First-principles data

Q: What does r2SCAN+rVV10 give for the reaction AlEt3 → C6H14Al* + H* (by C-H scission; AlEt3 = triethylaluminium) at a full inhibitor layer of (dimethylamino)trimethylsilane (bound by SiMe3(NMe2) → SiC5H14N* + ½ H2; 2.0 per nm²) on clean (110) surface of tungsten (supercell area of 1.48 nm²)?
A: The Bader charge of the reacting W atom at the transition state is 0.34 e, the Bader charge of the reacting C atom at the transition state is -0.83 e and the Bader charge of the reacting H atom at the transition state is -0.26 e.